Computed values

Task: estimate the r²SCAN result for lanthanum interstitial in amorphous LaAlO₃ (charge state q = +2, lowest-energy site per supercell, averaged over supercells) (remark: this method missed its lab check; a learned potential made the glass; charge or spin leaves the guest in some cells).
Answer: nearest-neighbor distance of La 2.26 Å